Formula & Space group & Case & Method & Remark & a$_{iso}$(¹⁷O) [MHz] & ¹⁷O anisotropic HFCC A$_{aniso}$ (A∥ = A$_{iso}$ + 2A_aniso) [MHz] \\
\hline
monoclinic hafnium oxide & P2$_1$/c & nitrogen on the oxygen site complexed with scandium on the hafnium site (N$_\text{O}$–Sc$_\text{Hf}$), charge -1, spin 1/2, on the O site with 4 Hf at a mean 2.20 Å, about C1 symmetry, nucleus: O with 3 Hf at 2.04 to 2.16 Å, 2.78 Å from the atom with the most spin & r2SCAN on HSE06 geometries & this charge is never the stable one; in a test radical the isotropic part was over 25% off the all-electron value & -10.5 & -6.23 \\